Computed values

Mg3Ag8Be in Amm2, (001) surface by learned potential, on a structure that it relaxed and DFT didn't → MLIP adsorption energy of Cl (MLIP-relaxed structure, no DFT relaxation) -1.86 eV, OH adsorption energy E_ads by machine-learned force field (MLFF-optimised geometry, not re-optimised with DFT) -1.78 eV, machine-learning force field (MLFF) ΔE_ads(Cl) − ΔE_ads(OH) after MLFF relaxation with no DFT refinement -0.09 eV